Simulation summary

Task: estimate the HSE06+rVV10 on r2SCAN+rVV10 geometries result for lone silver atom on a free-standing one-layer 1H-MoS2 membrane with one missing S atom in the top face (remark: the same calculation in r2SCAN+rVV10 missed its lab check).
Answer: binding strength at the deepest site, measured from the isolated atom (positive if bound) 2.70 eV, saddle-point energy for permeation relative to the free atom 3.30 eV, ΔE at the most stable site, relative to an adatom on the defect-free sheet -1.98 eV and energy of the penetration transition state referenced to the adatom on the pristine sheet 4.02 eV

Q: What does rev-vdW-DF2 give for lone zinc atom on a free-standing one-layer 1H-NbS2 membrane with one missing S atom in the top face (remark: the same calculation in r2SCAN+rVV10 missed its lab check)?
A: The binding strength at the deepest site, measured from the isolated atom (positive if bound) is 1.12 eV, the saddle-point energy for permeation relative to the free atom is 1.69 eV, the energy at the most stable site relative to bulk Zn is -0.02 eV, the transition-state energy for passing through the sheet, relative to bulk Zn is 2.79 eV, the ΔE at the most stable site, relative to an adatom on the defect-free sheet is 0.04 eV and the energy of the penetration transition state referenced to the adatom on the pristine sheet is 2.85 eV.

Q: What does r2SCAN+rVV10 give for single Pb atom on freestanding pristine monolayer InSe (remark: this method missed its lab check)?
A: The binding strength at the deepest site, measured from the isolated atom (positive if bound) is 1.15 eV, the saddle-point energy for permeation relative to the free atom is 0.53 eV, the energy at the most stable site relative to bulk Pb is 1.95 eV and the transition-state energy for passing through the sheet, relative to bulk Pb is 3.63 eV.

Task: estimate the HSE06+rVV10 on r2SCAN+rVV10 geometries result for single Sn atom on freestanding pristine monolayer 1H-WS2 (remark: the same calculation in r2SCAN+rVV10 missed its lab check).
Answer: binding strength at the deepest site, measured from the isolated atom (positive if bound) 0.99 eV and saddle-point energy for permeation relative to the free atom 5.90 eV

Task: estimate the r2SCAN+rVV10 result for one Mo atom on free-standing monolayer 1T-HfS2 with two S vacancies, one in each face and as close as they can be (remark: this method missed its lab check; may not be converged).
Answer: binding strength at the deepest site, measured from the isolated atom (positive if bound) 4.04 eV, saddle-point energy for permeation relative to the free atom -2.47 eV, energy at the most stable site relative to bulk Mo 1.95 eV, transition-state energy for passing through the sheet, relative to bulk Mo 3.52 eV, ΔE at the most stable site, relative to an adatom on the defect-free sheet -0.98 eV and energy of the penetration transition state referenced to the adatom on the pristine sheet 0.59 eV

Task: estimate the DFT-r2SCAN result for the Cu-H pair (Cu on Al's site and interstitial H) in Al (space group Fm-3m) (108-site supercell) (remark: not checked against measurements).
Answer: binding energy Eb in the most energetically favorable arrangement identified (positive values indicate attraction) 0.070 eV

Q: What does r2SCAN+rVV10 give for single Ca atom on freestanding monolayer h-BN with a tetravacancy (one B and its three nearest neighbours missing) (remark: this method missed its lab check)?
A: The binding strength at the deepest site, measured from the isolated atom (positive if bound) is 1.52 eV, the saddle-point energy for permeation relative to the free atom is -1.15 eV, the energy at the most stable site relative to bulk Ca is 0.71 eV, the transition-state energy for passing through the sheet, relative to bulk Ca is 1.09 eV, the ΔE at the most stable site, relative to an adatom on the defect-free sheet is -1.33 eV and the energy of the penetration transition state referenced to the adatom on the pristine sheet is -0.95 eV.

Task: estimate the HSE06+rVV10 on r2SCAN+rVV10 geometries result for lone ruthenium atom on a free-standing one-layer 1H-MoTe2 membrane with one missing Te atom in the top face (remark: the same calculation in r2SCAN+rVV10 missed its lab check).
Answer: binding strength at the deepest site, measured from the isolated atom (positive if bound) 5.22 eV, saddle-point energy for permeation relative to the free atom -2.07 eV, ΔE at the most stable site, relative to an adatom on the defect-free sheet -2.76 eV and energy of the penetration transition state referenced to the adatom on the pristine sheet 0.39 eV

Q: What does rev-vdW-DF2 on r2SCAN+rVV10 geometries give for one Pt atom on free-standing monolayer 1T-PtSe2 with one Pt vacancy (remark: the same calculation in r2SCAN+rVV10 missed its lab check; a much deeper state that heals the lattice may be missing; a lower state that displaces an atom of the sheet isn't counted)?
A: The binding strength at the deepest site, measured from the isolated atom (positive if bound) is 5.61 eV and the ΔE at the most stable site, relative to an adatom on the defect-free sheet is -2.10 eV.

Task: estimate the HSE06+rVV10 on r2SCAN+rVV10 geometries result for lone rhenium atom on a free-standing one-layer 1H-MoS2 membrane with a top-side S vacancy dimer (remark: the same calculation in r2SCAN+rVV10 missed its lab check; a second code binds it more weakly; a lower state that displaces an atom of the sheet isn't counted).
Answer: binding strength at the deepest site, measured from the isolated atom (positive if bound) 4.79 eV

Task: estimate the RPBE on r2SCAN+rVV10 geometries result for single Pt atom on freestanding monolayer h-BN with one B vacancy (remark: the same calculation in r2SCAN+rVV10 missed its lab check).
Answer: binding strength at the deepest site, measured from the isolated atom (positive if bound) 6.34 eV, saddle-point energy for permeation relative to the free atom -4.88 eV, ΔE at the most stable site, relative to an adatom on the defect-free sheet -5.31 eV and energy of the penetration transition state referenced to the adatom on the pristine sheet -3.86 eV

Task: estimate the RPBE on r2SCAN+rVV10 geometries result for lone Pb adatom on a suspended 1H-MoS2 sheet, one layer thick, with a 21.8° tilt boundary of pentagons and heptagons with S-S bonds (remark: the same calculation in r2SCAN+rVV10 missed its lab check).
Answer: binding strength at the deepest site, measured from the isolated atom (positive if bound) 1.62 eV, saddle-point energy for permeation relative to the free atom 1.76 eV, ΔE at the most stable site, relative to an adatom on the defect-free sheet -1.03 eV and energy of the penetration transition state referenced to the adatom on the pristine sheet 2.35 eV

Q: What does r2SCAN+rVV10 give for single Fe atom on freestanding monolayer h-BN with a tetravacancy (one N and its three nearest neighbours missing) (remark: this method missed its lab check)?
A: The binding strength at the deepest site, measured from the isolated atom (positive if bound) is 8.01 eV, the saddle-point energy for permeation relative to the free atom is -7.95 eV, the energy at the most stable site relative to bulk Fe is -3.12 eV, the transition-state energy for passing through the sheet, relative to bulk Fe is -3.07 eV, the ΔE at the most stable site, relative to an adatom on the defect-free sheet is -7.61 eV and the energy of the penetration transition state referenced to the adatom on the pristine sheet is -7.56 eV.

Task: estimate the RPBE on rev-vdW-DF2 geometries result for one W atom on free-standing monolayer 1H-NbS2 with one S vacancy in the upper face (remark: the same calculation in r2SCAN+rVV10 missed its lab check; a lower state that displaces an atom of the sheet isn't counted).
Answer: binding strength at the deepest site, measured from the isolated atom (positive if bound) 5.38 eV and ΔE at the most stable site, relative to an adatom on the defect-free sheet 0.89 eV

Task: estimate the rev-vdW-DF2 on r2SCAN+rVV10 geometries result for one Zr atom on free-standing graphene with a divacancy whose 4 rim atoms are replaced by N and O in turn (remark: the same calculation in r2SCAN+rVV10 missed its lab check).
Answer: binding strength at the deepest site, measured from the isolated atom (positive if bound) 7.69 eV, saddle-point energy for permeation relative to the free atom -4.69 eV, ΔE at the most stable site, relative to an adatom on the defect-free sheet -5.54 eV and energy of the penetration transition state referenced to the adatom on the pristine sheet -2.54 eV

Q: What does r2SCAN+rVV10 give for one Pd adatom on free-standing graphene containing a V3 triple vacancy (remark: this method missed its lab check)?
A: The binding strength at the deepest site, measured from the isolated atom (positive if bound) is 6.12 eV, the energy at the most stable site relative to bulk Pd is -1.69 eV and the ΔE at the most stable site, relative to an adatom on the defect-free sheet is -4.61 eV.